Simulation summary

| crystal | symmetry | method | energy of formation [eV/atom] |
|---|---|---|---|
| SrBeZr2N4 | Cmcm | r²SCAN | -1.69 |
| NaLa3SiS7 | P63 | r²SCAN | -2.00 |